Crystal; Space group; Case; Functional; Result
BeNb2SiO8; I-4m2; -; HSE06 hybrid DFT; "computed Eg (direct) 4.06 eV; computed Eg^SOC 3.96 eV; density 4.99 g/cm3; energy above the convex hull of competing phases 98 meV/atom"
Mg2CdTe3; Imm2; (010) surface; r²SCAN+rVV10; surface energy 0.4 J/m²
KAu2Tl; Pmma; -; r2SCAN meta-GGA; formation energy -0.2 eV per atom
TlInO2; R-3m; -; r²SCAN+rVV10; computed Kane parameter Ep for the transition across the lowest direct bandgap 3.94 eV
Ga3AlO6; Cm; temperature: 300, carriers: electrons, doping: 19; r2SCAN meta-GGA; "electron drift mobility along the second-best axis at T = 300 K from AMSET 197 cm² V⁻¹ s⁻¹; relative contribution of polar optical phonons to electron scattering in the pure crystal at 300 K 96 %; inverse electron lifetime due to polar phonons in the impurity-free crystal at 300 K 27.1 per ps; AMSET-calculated mobility at 300 K for an electron concentration of 10¹⁹ cm⁻³ 130 cm² V⁻¹ s⁻¹; electrical conductivity σ calculated with AMSET for 10¹⁹ cm⁻³ electron doping at 300 K 209 S/cm; (S²σ)_max along the best-performing axis (n-type, T = 300 K, AMSET) 3.6 μW/(cm K²)"
LiHg2Cd4Ga; I4/mcm; -; r2SCAN meta-GGA; computed energy band gap 0.0 eV
MgScCrS4; Imma; -; r2SCAN meta-GGA; computed energy band gap 1.7 eV
PbGeTe2; R3m; -; HSE06 hybrid DFT; computed energy band gap 1.1 eV
Cu2In9O2N6; I-4m2; -; r2SCAN meta-GGA; "density 6.93 g/cm3; energy above the convex hull of competing phases 147 meV/atom; atomization energy per atom 3.60 eV per atom; density of states at the Fermi level 0.13 per eV per atom"
CdCr2Te3; I-4m2; (116) surface; r²SCAN+rVV10; work function φ 4.9 eV
half-Heusler ZrPdGe; F-43m; carriers: holes; full matrix elements in PBEsol, on HSE06's bands; hole mobility μh (full matrix elements) 180 cm² V⁻¹ s⁻¹
TaVO5; P21/c; -; r²SCAN+U+rVV10; bulk elastic modulus 38 GPa
HfZr2GeO8; I-4; temperature: 300; Boltzmann equation in PET-MAD, on a structure that the potential relaxed and DFT didn't; "average κL at 300 K (MLIP, BTE) 3.21 W m⁻¹ K⁻¹; BTE-calculated κ_latt in the direction of easiest heat flow at 300 K (ML interatomic potential) 3.71 W m⁻¹ K⁻¹; MLIP-BTE phonon thermal conductivity at 300 K, minimised over all directions 2.21 W m⁻¹ K⁻¹; lattice thermal conductivity anisotropy ratio κ_max/κ_min at 300 K (BTE, machine-learned potential) 1.68; Tr(κL)/3 of the isotope-pure crystal at 300 K from the phonon Boltzmann equation with an ML interatomic potential 3.22 W m⁻¹ K⁻¹; average phonon linewidth-to-frequency ratio at 300 K from the Boltzmann transport equation with a machine-learned interatomic potential 2.66 %"
YGe3; Cmcm; -; DFT (PBEsol); "modulus of elasticity in shear 57 GPa; E 139 GPa"
La2AlI2; P-3m1; -; r²SCAN, from the optical spectrum; free-carrier plasma frequency ωp 1.91 eV
Pd5CuBe3; I4mm; -; r2SCAN meta-GGA; magnetization M 0.0 Bohr magnetons per atom
KNaLiAs; R3m; -; r2SCAN meta-GGA; bulk elastic modulus 15 GPa
GaAl4As5; P3m1; -; r²SCAN+rVV10; computed energy band gap 1.8 eV
AlSbO4; Cmmm; -; DD-r²SCANH with spin-orbit coupling; DD-r²SCANH Eg(min. direct) − Eg(fundamental) 0.00 eV
Sr2NbWO5N; Pmmm; -; rev-vdW-DF2; formation energy -2.6 eV per atom
AlAsO4; P2/c; -; r2SCAN meta-GGA; magnetization M 0.0 Bohr magnetons per atom
(201)-oriented Ta2Mo2C3 surface; C2/m; -; r2SCAN meta-GGA; surface energy 2.1 J/m²
Y16Cu2P8S7; P-3m1; -; r2SCAN meta-GGA; bulk elastic modulus 91 GPa
MgZn2-type ScTc2; -; -; linear response in r²SCAN; electron-phonon mass enhancement parameter λ 1.69
Li2ZnS2; P3m1; -; r2SCAN meta-GGA; mean atomic volume 17 Å3/atom
potassium iodide (KI); P63/mmc; temperature: 300; Boltzmann equation in PET-MAD, on a structure that the potential relaxed and DFT didn't; average phonon linewidth-to-frequency ratio at 300 K from the Boltzmann transport equation with a machine-learned interatomic potential 5.08 %
Lu3Cu6ScIn2O12; C2/m; element: Cu; PBEsol+U+V (U and V by linear response); largest magnetic moment on any atom calculated with PBEsol+U+V 0.00 Bohr magnetons
MgZn3O4; Pmn21; -; r²SCAN, averaged at 300 K, over all directions; average hole effective mass 2.63 m0
Nb3Se2; I4/mmm; -; isotropic Eliashberg theory in r²SCAN; isotropic Migdal–Eliashberg critical temperature 0.3 K
bismuth oxysulfide (Bi2O2S); Pnnm; -; full matrix elements in PBEsol, on HSE06's bands; "electron mobility calculated with full electron–phonon matrix elements 220 cm² V⁻¹ s⁻¹; hole mobility μh (full matrix elements) 18 cm² V⁻¹ s⁻¹"
Ru7B3; P63mc; -; r2SCAN meta-GGA; "mean linear thermal expansion coefficient at 300 K within the full quasi-harmonic approximation (r2SCAN) 6.5 ×10⁻⁶ K⁻¹; fraction of the positive contribution to thermal expansion canceled by modes with negative Grüneisen parameters at 300 K (r2SCAN) 0.00 %; r2SCAN mismatch in average coefficient of linear thermal expansion over 300–1000 K against a target of 8 × 10⁻⁶/K 0.9 ×10⁻⁶ K⁻¹"
BaPt2Cu; R-3m; -; r2SCAN meta-GGA; formation energy -0.6 eV per atom